Computed values

We ran DFT-r2SCAN on monoclinic Rb2Ti2O5 in C2/m (temperature: 300) and found that its LTC in the direction of easiest heat flow at 300 K from the phonon Boltzmann equation at the r2SCAN level is 2.55 W/m-K, its average lattice thermal conductivity κL at 300 K without isotope scattering (Boltzmann transport equation, r2SCAN) is 1.89 W/m-K, its four-phonon contribution to the total scattering rate of heat-carrying phonons at 300 K (BTE, r2SCAN) is 21.9 %, its mean free path above which phonons carry half of the heat at 300 K (Boltzmann transport, r²SCAN) is 2.4 nm, its lattice contribution to the thermal conductivity along a at 300 K (Boltzmann transport, r2SCAN functional) is 1.95 W/m-K and its κL along b at 300 K (r2SCAN, phonon BTE) is 2.55 W/m-K.

We ran DFT-r2SCAN on CuAu-type CuInS2 and found that its LTC in the direction of easiest heat flow at 300 K from the phonon Boltzmann equation at the r2SCAN level is 9.98 W/m-K and its increase in κL from natural abundance to isotopically pure at 300 K in r2SCAN is 0.56 %.